First-principles data

Sc5PtAu4(110) surface (P4/mmm), film 7.1 angstroms in thickness by r2SCAN+SOC -> work function 3.6 eV
Rh5Cu (C2/m), (010) surface, 3.8 Å film by WC -> work function 4.9 eV
CaRhBi(100) surface (Pnma), film 7.3 angstroms in thickness by HSE (remark: doubtful: this k-mesh is coarse for a metal) -> work function 3.9 eV
MgCuP(10-10) surface (P63mc), film 13.7 angstroms in thickness by GGA-PBEsol -> work function 4.6 eV
Fe2Co2PtNi(10-10) surface (P-3m1), film 3.5 angstroms in thickness by HSE -> work function 3.8 eV
RhCoCu2Al6(11-20) surface (P3m1), film 6.1 angstroms in thickness by r²SCAN -> work function 4.7 eV
LaNiCu2(11-20) surface (R3m), film 4.1 angstroms in thickness by DFT-LDA -> work function 3.8 eV
SrHfPd2 (P4/mmm), (110) surface, 4.8 Å film by optB88-vdW -> work function 2.4 eV
TaCo(110) surface (Cmcm), film 4.2 angstroms in thickness by r2SCAN+SOC -> work function 4.1 eV
Zr3Ni4Si2(10-10) surface (P-62m), film 5.4 angstroms in thickness by GGA-PBEsol -> work function 3.7 eV
YCu3P2 (P-3m1), (11-20) surface, 5.9 Å film by r2SCAN+rVV10 -> work function 4.3 eV
HfZrNb2Sn2(100) surface (I4mm), film 8.0 angstroms in thickness by HSE -> work function 4.3 eV
Mg2Ag3In (P-3m1), (11-20) surface, 7.0 Å film by r2SCAN+D3(BJ)-ATM -> work function 4.2 eV
MoPt2Si2Ge(110) surface (Pmc21), film 9.8 angstroms in thickness by GGA-PBEsol -> work function 4.8 eV
ZrV2(10-10) surface (P63/mmc), film 8.9 angstroms in thickness by HSE -> work function 3.6 eV
Sr2PbGe2(100) surface (Cmmm), film 4.0 angstroms in thickness by v2-sregTM -> work function 3.5 eV
ScPd4Au5(001) surface (P-1), film 6.1 angstroms in thickness by N12 -> work function 4.7 eV
BaSc2S3(11-20) surface (P-3m1), film 3.8 angstroms in thickness by GGA-PBEsol -> work function 2.4 eV
V4NiGa(010) surface (Cmmm), film 18.6 angstroms in thickness by r²SCAN -> work function 5.2 eV
Ti2Ni2Al(100) surface (P4/mbm), film 10.1 angstroms in thickness by HSE12s -> work function 3.9 eV
WMoCr (P4/nmm), (100) surface, 4.6 Å film by GGA-PBEsol -> work function 4.1 eV
RhPd2In6(0001) surface (P-3m1), film 10.8 angstroms in thickness by GGA-PBEsol -> work function 4.0 eV
LaBi2Sb2(001) surface (Cmcm), film 9.5 angstroms in thickness by GGA-PBEsol -> work function 3.9 eV
NbSn2S6, Al dopant on a Sn site in a sheet, sublattice concentration 1/8 by GGA-PBEsol -> work function 6.1 eV
W5Mo (C2/m), (100) surface, 4.7 Å film by optB88-vdW -> work function 4.5 eV
MoPd2 (R-3m), (0001) surface, 13.4 Å film by r²SCAN -> work function 4.2 eV
W2Mo(101) surface (I4/mmm), film 11.9 angstroms in thickness by HSE -> work function 4.0 eV
SrPtGa3(100) surface (Cmcm), film 9.4 angstroms in thickness by HSE -> work function 3.8 eV
Ta2WGe6(001) surface (C222), film 13.4 angstroms in thickness by r²SCAN -> work function 4.3 eV
FeHgO(100) surface (C2/m), film 4.3 angstroms in thickness by PBEsol+SOC -> work function 4.8 eV
Pd2Au3Sn2(100) surface (C2/m), film 9.2 angstroms in thickness by vdW-DF3-opt2 -> work function 4.9 eV
BaCaAu2(110) surface (Fm-3m), film 8.0 angstroms in thickness by DFT-LDA -> work function 2.2 eV